Computed values

## Al₃Ni₂ (P3̄m1), vacancy-mediated migration of niobium, replacing nickel, with a nickel-site vacancy as its partner
RPBE on r2SCAN geometries results
remark: the same calculation in r2SCAN missed its lab check; may not be converged with the cell's size; an upper bound
extrinsic diffusion activation energy (fixed vacancy concentration): 0.80 eV

## ruthenium monosilicide (Pm3̄m), vacancy-mediated migration of germanium, replacing silicon, with a silicon-site vacancy as its partner
PBEsol on r2SCAN geometries results
remark: the same calculation in r2SCAN missed its lab check
extrinsic diffusion activation energy (fixed vacancy concentration): 1.90 eV